First-principles data

1. orthorhombic PtSi (Pnma), (110) surface, 6.1 Å film: DFT-PBEsol near-Fermi-level density of states (DOS, window half-width ≈ 0.2 eV) 0.366 states/eV per atom
2. Sc3Cu4Si2 (P-62m), (10-10) surface, 21.9 Å film: WC near-Fermi-level density of states (DOS, window half-width ≈ 0.2 eV) 0.554 states/eV per atom
3. RhTa (001) (No. 10), 18.1 Å thick: r²SCAN+SOC near-Fermi-level density of states (DOS, window half-width ≈ 0.2 eV) 0.869 states/eV per atom
4. C3NbSi2 (No. 44): r²SCAN+SOC near-Fermi-level density of states (DOS, window half-width ≈ 0.2 eV) 0.387 states/eV per atom
5. KO6Pb2Ru (010) (No. 14), 12.5 Å thick: DFT-PBEsol near-Fermi-level density of states (DOS, window half-width ≈ 0.2 eV) 0.328 states/eV per atom, DOS spin polarization near EF 24.04 %, largest local spin magnetic moment μ_spin 0.735 μ_B
6. In2SrY3 (110) (No. 26), 4.7 Å thick: BLYP near-Fermi-level density of states (DOS, window half-width ≈ 0.2 eV) 1.171 states/eV per atom
7. Ir3Ru (0001) (No. 194), 10.9 Å thick: DFT (LDA) near-Fermi-level density of states (DOS, window half-width ≈ 0.2 eV) 1.205 states/eV per atom
8. Al2Ti (001) (No. 59), 8.4 Å thick: DFT-r2SCAN near-Fermi-level density of states (DOS, window half-width ≈ 0.2 eV) 0.741 states/eV per atom
9. Mg2CuAl (P4mm), (110) surface, 6.4 Å film: DFT-r2SCAN (remark: doubtful) near-Fermi-level density of states (DOS, window half-width ≈ 0.2 eV) 0.400 states/eV per atom
10. PdSbSr (11-20) (No. 187), 9.1 Å thick: r²SCAN+D3(BJ)-ATM+SOC near-Fermi-level density of states (DOS, window half-width ≈ 0.2 eV) 0.690 states/eV per atom
11. MoTa7, (100)-oriented slab, ~9 Å slab cut parallel to {110} of the cubic parent structure, with Cr occupying the outermost Mo sites: DFT-HSE06 near-Fermi-level density of states (DOS, window half-width ≈ 0.2 eV) 0.776 states/eV per atom
12. CCrNW (11-20) (No. 156), 4.2 Å thick: PBEsol+SOC near-Fermi-level density of states (DOS, window half-width ≈ 0.2 eV) 0.678 states/eV per atom, largest local spin magnetic moment μ_spin 0.485 μ_B, maximum magnitude of the site-projected orbital moment 0.005 μ_B
13. VMoFe2 (P4/mmm), (110) surface, 7.7 Å film: optB86b-vdW near-Fermi-level density of states (DOS, window half-width ≈ 0.2 eV) 1.095 states/eV per atom
14. IrRhW2 (110) (No. 123), 7.7 Å thick: DFT-HSE06 near-Fermi-level density of states (DOS, window half-width ≈ 0.2 eV) 0.743 states/eV per atom
15. Fe2PdNi (I4/mmm), (100) surface, 9.0 Å film: DFT-HSE06 (remark: doubtful: the cells may be in different spin or electronic states, so their differences needn't come from the stated change) near-Fermi-level density of states (DOS, window half-width ≈ 0.2 eV) 0.364 states/eV per atom, DOS spin polarization near EF -35.37 %
16. B2TiW (110) (No. 38), 5.5 Å thick: WC near-Fermi-level density of states (DOS, window half-width ≈ 0.2 eV) 0.542 states/eV per atom
17. La2Pt3NiIn2 (P3m1), (11-20) surface, 4.6 Å film: DFT-PBEsol near-Fermi-level density of states (DOS, window half-width ≈ 0.2 eV) 0.494 states/eV per atom
18. BaGe3Zn (No. 107): BLYP near-Fermi-level density of states (DOS, window half-width ≈ 0.2 eV) 0.317 states/eV per atom
19. C2La3Si2 (100) (No. 139), 7.6 Å thick: DFT-PBEsol near-Fermi-level density of states (DOS, window half-width ≈ 0.2 eV) 0.747 states/eV per atom
20. Ca3Mg4Y2 (11-20) (No. 164), 11.0 Å thick: DFT-HSE06 near-Fermi-level density of states (DOS, window half-width ≈ 0.2 eV) 0.883 states/eV per atom
21. Al3FeLa3Si2 (10-10) (No. 189), 6.1 Å thick: DFT-r2SCAN near-Fermi-level density of states (DOS, window half-width ≈ 0.2 eV) 0.502 states/eV per atom, DOS spin polarization near EF -29.09 %, largest local spin magnetic moment μ_spin 2.634 μ_B
22. Al5RhRu4 (No. 83): DFT-HSE06 near-Fermi-level density of states (DOS, window half-width ≈ 0.2 eV) 0.498 states/eV per atom
23. CCuNb2S2 (11-20) (No. 156), 8.3 Å thick: HSEsol near-Fermi-level density of states (DOS, window half-width ≈ 0.2 eV) 0.234 states/eV per atom
24. GaGeLaPd2 (100) (No. 129), 8.6 Å thick: rMS-RPBEl near-Fermi-level density of states (DOS, window half-width ≈ 0.2 eV) 0.585 states/eV per atom
25. TiRu2Ge (Fm-3m), (110) surface, 10.6 Å film: DFT (LDA) near-Fermi-level density of states (DOS, window half-width ≈ 0.2 eV) 0.501 states/eV per atom
26. PtRh2Ru (No. 139): optB86b-vdW near-Fermi-level density of states (DOS, window half-width ≈ 0.2 eV) 1.147 states/eV per atom, mean Fermi velocity ⟨vF⟩ 4.621 10⁵ m/s
27. Y3C2 (P-3m1), (11-20) surface, 3.6 Å film: DFT-r2SCAN near-Fermi-level density of states (DOS, window half-width ≈ 0.2 eV) 0.403 states/eV per atom
28. BaGa2Ge2 (No. 63): DFT-HSE06 near-Fermi-level density of states (DOS, window half-width ≈ 0.2 eV) 0.098 states/eV per atom
29. Au3InPd (010) (No. 63), 10.7 Å thick: DFT-PBEsol near-Fermi-level density of states (DOS, window half-width ≈ 0.2 eV) 0.412 states/eV per atom
30. V8Ru (I4/mmm), (101) surface, 8.4 Å film: BLYP near-Fermi-level density of states (DOS, window half-width ≈ 0.2 eV) 1.263 states/eV per atom
31. Hf4N4V (100) (No. 87), 3.4 Å thick: DFT-r2SCAN near-Fermi-level density of states (DOS, window half-width ≈ 0.2 eV) 0.344 states/eV per atom, DOS spin polarization near EF 10.59 %, largest local spin magnetic moment μ_spin 1.974 μ_B
32. CaHg2 (11-20) (No. 191), 9.8 Å thick: TASK (remark: doubtful) near-Fermi-level density of states (DOS, window half-width ≈ 0.2 eV) 0.612 states/eV per atom